Formula  System  Theory  Remark  Result
Ba,Ta-codoped polar orthorhombic Hf0.5Zr0.5O2 (Pca2₁) with 6.25% Ba and 12.5% Ta on the cation sites  stress-free, one quasi-random Hf13Zr13Ta4Ba2O64 cell, single domain, axis 1 the long one and 3 along the polarization as counted from fluorite  LDA  not checked against measurements  piezoelectric coefficient e33 -1.51 C m⁻²; piezoelectric coefficient e31 -1.60 C m⁻²; piezoelectric coefficient e32 -1.91 C m⁻²; piezoelectric coefficient e15 -0.20 C m⁻²; piezoelectric coefficient e24 0.66 C m⁻²
a free-standing (110) film of 10 cation layers cut from rock salt (Fm-3m) MgO  2×2 cell, with 3 H2O taken up on each face per 50 Å² cell  r²SCAN+rVV10  not checked against measurements  surface stress component parallel to the 5.92 Å lattice vector (positive = tensile) -2.80 N/m; surface stress component perpendicular to the 5.92 Å axis (positive in tension) -0.95 N/m; shear surface stress abs(f_12) (axis 1 along the 5.92 Å lattice vector) 0.04 N/m